ordered Rh5Sn0.5Ge2.5 in Pm, -1.5% isotropic strain within the (001) plane; HSE; DOS near EF (about ±0.4 eV): 0.378 states/eV per atom